Simulation summary

Formula	Space group	Method	Elastic Debye temperature [K]
Co2Ni5Pd2	C2/m, no. 12	SevenNet-0 (machine-learned potential)	373.2
AlSbTi4	C2/m, no. 12	GGA-PBEsol	443.0
Rh2As2TeSe	P21	BEEF-vdW	363.0
Sr4Ag	Fmmm	r2SCAN meta-GGA	143.6
Co2Si2W	Fmmm, no. 69	r2SCAN meta-GGA	457.8
AsPSb4Y6	Cmmm, no. 65	CHGNet 0.3.0 (machine-learned potential)	146.3
TiAu2Zn2	Cmcm	GGA-PBEsol	234.6
K2BaCd2Te4	C2/m	GGA-PBEsol	105.5
Ir3O8Ru	Immm, no. 71	MACE-MPA-0 (machine-learned potential)	433.1
Ca2Ni2Zn	Immm, no. 71	GGA-PBEsol	324.0
LiFeHfTiO6	R3	r2SCAN meta-GGA	495.2
BNi3	Cmcm, no. 63	GGA-PBEsol	471.5